DFT results

As measured, undoped SnS2 (P-3m1) has a band gap of 2.17 eV. DD-r²SCANH gives an Al-for-Sn substitution (AlSn) in SnS₂ in #122 (on 1 of 10 sublattice sites) (remark: doubtful: the k-mesh, or the interpolation on it, may be too coarse) a computed widest gap near the Fermi level of 2.775 eV and a largest spin moment on one atom of 0.058 μB.
DFT (PBEsol) gives the (101̄0) surface plane of WCo in #194 (thickness t = 4.1 Å) a work function of 4.67 eV.
r2SCAN meta-GGA predicts that neutral Pb on the Se site (PbSe) (site 1 of 3) in Pb₅SSe₃Te in #8 (30-atom host supercell) has a computed widest gap near the Fermi level of 0.257 eV and a computed gap between filled and empty levels of 0.000 eV.
r2SCAN meta-GGA predicts that HfPdGe in #186 has a lattice constant a of 4.269 Å and a lattice constant c of 6.629 Å.